Crystal; Space group; System; Functional; Remark; Result
monoclinic HfO2(001) slab confined between the (001) faces of two Ti3AlC electrodes; -; "Ti atom (bonded to 1 C at 2.08 Å, 4 Al at 2.77 to 2.92 Å and 4 Ti at 2.88 to 2.98 Å; 3.3 Å from the defect's centre; 4.1 Å into the electrode from the electrode's outer plane) at Cl on C's site (0.8 Å into the electrode from the electrode's outer plane) in a stack"; PBEsol ΔSCF on r²SCAN geometries; "atoms' shifts narrowly missed their lab check; one small model of the interface; includes a wider rearrangement of the stack; the stack's own moments are left out"; "Ti 2p binding energy shift with respect to the same atom without the defect -0.12 eV; initial-state term of ΔE_B(Ti 2p) relative to the same atom in the defect-free model -0.07 eV; screening part of the defect-induced Ti 2p core-level shift (same atom, with vs. without the defect) -0.05 eV"
wurtzite AlN; P63mc; Li on Al's site next to Ti on Al's site, charge -1, atom: Ti with 4 N at 1.83 to 1.99 Å, part of the defect; HSE06 ΔSCF on r²SCAN geometries; such values missed their lab check, which had only other elements; Ti 2p core-level binding energy shift relative to substitutional Ti on the Al site in charge state +1 -1.25 eV
antiferrodistortive STO; -; silver on the titanium site, charge -3, atom: Ti with 6 O at 1.78 to 2.05 Å, 3.9 Å from the defect; HSE06 ΔSCF on r²SCAN geometries; such values missed their lab check, which had only other elements; Ti 2p core-level shift relative to the perfect crystal -0.81 eV
(001)-oriented monoclinic HfO2 between two (111)-oriented TiN electrodes; -; "Ti atom (bonded to 3 N at 2.01 to 2.10 Å and 2 O at 2.02 to 2.19 Å; 2.0 Å from the defect's centre; in the electrode's outer plane) at an O vacancy (0.9 Å outside the electrode's outer plane) in a stack"; PBEsol ΔSCF on r²SCAN geometries; "atoms' shifts narrowly missed their lab check; one small model of the interface"; "Ti 2p binding energy shift with respect to the same atom without the defect -0.36 eV; initial-state term of ΔE_B(Ti 2p) relative to the same atom in the defect-free model -0.46 eV; screening part of the defect-induced Ti 2p core-level shift (same atom, with vs. without the defect) 0.10 eV"
anatase (titanium dioxide); -; bismuth on the titanium site, charge -1, atom: Ti with 6 O at 1.91 to 2.01 Å, 3.2 Å from the defect; PBEsol ΔSCF on r²SCAN geometries; such values missed their lab check, which had only other elements; Ti 2p core-level shift relative to the perfect crystal -0.49 eV
4H-silicon carbide; -; complex formed by sulfur on the carbon site and titanium on the silicon site, 4H polytype, charge +2, on the C site with 4 Si at 1.89 Å and the Si site with 4 C at 1.88 to 1.89 Å, atom: Ti with 4 C at 1.97 to 2.25 Å, 1 S at 2.46 Å and 3 Si at 2.62 Å, part of the defect; HSE06 ΔSCF on r²SCAN geometries; such values missed their lab check, which had only other elements; Ti 2p core-level binding energy shift relative to substitutional Ti on the Si site in charge state 0 0.68 eV
orthorhombic Hf0.5Zr0.5O2 between TiN(111) electrodes; -; "Ti atom (bonded to 1 H at 1.82 Å and 3 N at 2.05 to 2.11 Å; bonded to the added H; in the electrode's outer plane that the polarization points towards) at interstitial H (1.8 Å into the orthorhombic Hf0.5Zr0.5O2 from the electrode's outer plane that the polarization points towards) in a stack"; PBEsol ΔSCF on r²SCAN geometries; "atoms' shifts narrowly missed their lab check; one small model of the interface; the stack's own moments are left out"; "Ti 2p binding energy shift with respect to the same atom without the defect 0.14 eV; initial-state term of ΔE_B(Ti 2p) relative to the same atom in the defect-free model 0.11 eV; screening part of the defect-induced Ti 2p core-level shift (same atom, with vs. without the defect) 0.03 eV"
monoclinic ZrO2(010) between TiN(001) electrodes with 5.5 more O per nm²; -; "Ti atom (bonded to 5 N at 1.96 to 2.16 Å and 1 O at 2.16 Å; bonded to the added O; 2.2 Å into the electrode from the electrode's other outer plane) at O on N's site (4.3 Å into the electrode from the electrode's outer plane) in a stack"; r²SCAN ΔSCF; "atoms' shifts narrowly missed their lab check; one small model of the interface"; Ti 2p binding energy shift with respect to the same atom without the defect 0.11 eV